Simulation summary

CH3CH2CH3(ads) on TaSi2(10-12) with Si termination by optB88-vdW//rev-vdW-DF2 (remark: the same calculation in rev-vdW-DF2 missed its lab check on binding energies) → harmonic ΔG_ads at 200 °C, 10 Pa 0.65 eV, harmonic ΔG_ads at 300 °C, 10 Pa 0.86 eV, harmonic ΔG_ads at 400 °C, 10 Pa 1.06 eV
IGZO (InGaZnO4) (P2/m, monoclinic), technetium dopant on a gallium site, ordered cations, spin moment of 3 μB in the +1 charge state and 4 μB in the 0 charge state by r²SCAN (remark: one charge would lose its carrier to a band) → configuration coordinate displacement ΔQ for the +1/0 transition 2.96 amu^½ Å, maximum atomic displacement between charge states +1 and 0 0.24 Å
aqueous conversion of [Ca(NH2OH)(H2O)7]²⁺ (square antiprismatic, singlet, ligand bound by 1 O on N, protonated at amine N) to [Ca(NH2OH)(H2O)6]²⁺ (capped trigonal prismatic, singlet, ligand bound by 1 O on N, protonated at amine N), balanced by liquid water; ligand, in any protonation state: hydroxylamine by LC-ωPBE-D3(BJ)/SMD//B3LYP-D4 with no outer waters (remark: not checked against measurements) → change in standard Gibbs free energy at 25 °C -7.9 kJ mol⁻¹
surface reaction SiClF2_ads → SiClF_ads + F_ads on NiSi(010) terminated by both Ni and Si atoms (axis convention b < a < c) by harmonic transition-state theory on rev-vdW-DF2 (remark: this method missed its lab check on barriers) → base-10 logarithm of the forward reaction rate constant in s⁻¹ at 200 °C 8.7, base-10 logarithm of the forward reaction rate constant in s⁻¹ at 300 °C 9.4, base-10 logarithm of the forward reaction rate constant in s⁻¹ at 400 °C 9.9, log10 of the reverse rate constant in s⁻¹ at 300 °C, per site at unit coverages 5.1
NF3 on hydroxylated rutile SnO2(110) (4.7 terminal OH, 4.7 bridging OH per nm²), adsorbed without dissociation, 0.78/nm² by r2SCAN+rVV10 → surface distortion energy 0.00 eV, E(adsorbate in adsorbed geometry) − E(relaxed free adsorbate) 0.00 eV, interaction energy between the distorted adsorbate and distorted surface -0.27 eV, E_c^nl contribution to E_ads -0.17 eV, change in zero-point energy upon adsorption 0.02 eV, highest harmonic vibrational frequency of the adsorbate 1036 cm^-1
the midpoint of the slip by 1/3[1-100] on (0001) in a random hcp Ru0.75Re0.25 alloy, without segregation by PBEsol on r2SCAN geometries (remark: not checked against measurements) → generalized stacking fault energy 1009 mJ/m²
Si(100)(2×1) with 0.5 ML OH and 0.5 ML H paired on each dimer, with OH confined to one side of the row, F atom (in C2HF3O2; bonded to C; one of 3 alike) of reacted CF3COOH (inserted into a surface Si-Si bond), 0.85 nm⁻² coverage by PBEsol ΔSCF on r2SCAN+rVV10 geometries (remark: other products may be lower) → F 1s XPS peak position on a binding-energy scale zeroed at the adsorbate-free surface's vacuum level and calibrated with one measured line 692.54 eV
hydroxylated bixbyite In2O3(111) with 3.4 bridging OH/nm², reaction O-H* + Sn(NMe2)4 → O-Sn(NMe2)3* + HNMe2 (first ligand exchange), surface cell area 1.78 nm² by HSE06-D3(BJ)//r2SCAN+rVV10 (remark: not checked against measurements) → ΔE_ads before reaction (negative if bound) -1.96 eV, net reaction energy including product desorption, from separated reactants to separated products -2.11 eV, reaction energy excluding product desorption (separated reactants to adsorbed products) -2.43 eV, E_des of the gaseous product 0.32 eV